First-principles data

We ran r2SCAN on Ga3N2P in R3, no. 146 and found that its computed widest gap near the Fermi level is 0.493 eV and its computed gap between filled and empty levels is 0.493 eV.